We ran r²SCAN+rVV10 on CaISbYb (R3m, no. 160) and found that its electronic DOS at the Fermi energy is 0.30 per eV per atom.
When Ba₄Nb₃O₁₂ (P6₃mc, no. 186) is calculated with r2SCAN meta-GGA, the electronic DOS at the Fermi energy is 0.34 per eV per atom.
We ran r2SCAN meta-GGA on Gd₂Ge₂In (P4/mbm, no. 127) and found that its electronic DOS at the Fermi energy is 0.50 per eV per atom.
We ran r2SCAN meta-GGA on Ge₂IrMg₄Pt (P6̄m2, no. 187) and found that its electronic DOS at the Fermi energy is 0.16 per eV per atom.